Calculated properties

Task: estimate the HSE result for C3 Ge1 Si5 Sn3 (Cm).
Answer: energy of mixing from SnGe2C and SnSi2C in the R3m structure 18.71 meV/atom